According to r²SCAN, BeHgSe2 (space group I-42d) has a largest component of the Pockels tensor of 11.6 pm/V, a maximum n³r of 273 pm/V and a largest n³r divided by the dielectric constant along the field of 15.3 pm/V.